Computed values

compound & space group & method & DOS(EF) [per eV per atom] \\
\hline
Ba2AuZrTe5 & Cmc21, orthorhombic & r2SCAN+rVV10 & 0.39 \\
La2Mg4CuAu & Amm2, orthorhombic & r²SCAN & 0.56 \\
CaPd4GaSn2 & R-3m, rhombohedral & r²SCAN & 0.38 \\
ScMgSn & P63/mmc & r²SCAN & 0.42 \\
Zr5Al3S & P63/mcm & r²SCAN & 0.57 \\
Ca2IrGe2 & C2/m, monoclinic & r²SCAN & 0.35 \\
CaMg9Ga3 & C2/m, monoclinic & r²SCAN & 0.42 \\
ThGeS & I4/mmm, tetragonal & r²SCAN & 0.22 \\
VPtB & Cmcm, orthorhombic & r²SCAN & 0.58 \\
NbNi2TeSe2 & P21/m, monoclinic & r2SCAN+rVV10 & 0.49 \\
CaMg9Ni3 & C2/m & r²SCAN & 0.49 \\
Cu4Ag3Au2 & C2/m, monoclinic & r²SCAN & 0.27 \\